Calculated properties

Mg1 Rh2 Zn1 (P4/mmm) by r²SCAN => density of states within about 0.4 eV of the Fermi level 0.731 states/eV per atom